Q: What does DD-PBE0 give for the F_O defect in amorphous InGaZnO₄ (oxygen site, original nearest neighbors: Ga 1.92 Å, Zn 1.94 Å, Zn 1.99 Å, Zn 2.06 Å) (remark: a learned potential made the glass; not checked against measurements; one site in one model)?
A: The Fermi level, counted upwards from the conduction band minimum, at which the ion takes two electrons and parts into a neutral O vacancy and a distant ion (charge +1) is 0.28 eV.

Q: What does LC-ωPBE-D3(BJ)/SMD//B3LYP-D4 give for the aqueous-phase hydrolysis of the In-P linkage by water in the In(OH)₂(H₂O)-PH₂ cluster representing InP (hydrolysis in pure water, 4 additional explicit water molecules) (remark: this method missed its lab check; the metal has fewer neighbors than in many solids, so may react far more easily than its film; the metal may hold too few waters; ωB97M-V's barriers on metals are below measured ones)?
A: The Gibbs energy of activation at 25 °C taken as the largest increase from the reactants or any preceding minimum is 80.5 kJ/mol and the log10(k_Eyring/s⁻¹) per bond at 25 °C in pure water is -1.3.

Task: estimate the transition-state theory with Eckart tunneling on ωB97M-V//ωB97X-D3(BJ) result for the gas-phase ligand exchange SiH3Br + AlH3 → SiH4 + AlH2Br (remark: not checked against measurements; overstated, as the saddle lies below the reactants).
Answer: log10 of the bimolecular rate constant in cm³/(molecule·s) at 100 °C (high-pressure limit) -13.5, log10 of the bimolecular rate constant in cm³/(molecule·s) at 200 °C (high-pressure limit) -13.3, log10 of the bimolecular rate constant in cm³/(molecule·s) at 300 °C (high-pressure limit) -13.1 and log10 of the bimolecular rate constant in cm³/(molecule·s) at 400 °C (high-pressure limit) -13.0

Q: What does DD-r2SCAN give for C incorporated on the O sublattice in B1 magnesium oxide (spin magnetic moments of 0 and 1 μB in charge states +4 and +3, respectively) (remark: it has rearranged away from the named sites; one charge is never the lowest (negative U); an unsure charge correction; such values missed their lab check)?
A: The E_em^vert (e⁻ capture, initial q = +4) is 2.44 eV, the vertical defect-to-conduction-band transition energy, initial charge +3 is 7.85 eV, the classical (Franck-Condon) emission energy for radiative hole capture at charge +3 is 0.77 eV and the vertical excitation energy from the VBM to the defect level, initial charge state +4 is 6.18 eV.